We ran BLYP on tetragonal BaRu2SbP in I4mm (remark: doubtful: it includes the strain energy of another functional's geometry) and found that its formation enthalpy is -0.64 eV/atom.
We ran HSE06+D3 on B2Cl3I3 in P-6 (at 1 GPa) and found that its length of lattice vector a is 6.759 Å, its cell length c is 6.626 Å, its ρ_calc is 3.223 g/cc and its mean nearest-neighbor separation is 1.917 Å.
We ran MVS on hexagonal chromium disilicide (under biaxial strain of +1.5% in the (0001) plane, other dimensions fixed) and found that its calculated Eg (direct) is 0.452 eV. When unstrained CrSi2 (P6222) is measured, the smallest direct gap is 0.67 eV (optical absorption).
When hexagonal Ni7Ge in P-6m2 ((0001) biaxial strain, ε = +1.2%) is calculated with HISS (remark: doubtful: the cell isn't fully relaxed), the total magnetic moment per atom is 0.65 μ_B/atom.